Task: estimate the r2SCAN result for intermetallic HfCoAl (space group P-62m, no. 189).
Answer: cell volume per atom 15.3 Å3/atom

Task: estimate the r2SCAN result for the strontium iron rhodium germanide SrFeRhGe2 (space group I-4m2, no. 119).
Answer: cell volume per atom 18.8 Å3/atom

Q: What does r2SCAN give for the potassium sodium plutonium oxide K3Na2PuO6 (space group C2/m, no. 12)?
A: The cell volume per atom is 15.3 Å3/atom.

Q: What does r2SCAN give for AcIrF7 (space group P21)?
A: The cell volume per atom is 16.9 Å3/atom.